Simulation summary

Ti2Li2O3 in R-3m by r²SCAN → donor level depth EC − ED (hydrogenic model) 102.8 meV, orbit radius of a donor electron in the hydrogenic model 3.5 angstrom, acceptor ionisation energy in the hydrogen-like model 17.9 meV, effective acceptor Bohr radius aA 19.9 angstrom, static dielectric constant for point-charge screening 20.1